Simulation summary

According to PBEsol, a random distribution of I on the W sublattice of tungsten (W) [Im3̄m] (N_defects/N_sites = 3.0/100) has a shortest I–I distance of 3.02 Å, a d_min(I–W) of 2.63 Å and a shortest W–W distance of 2.63 Å.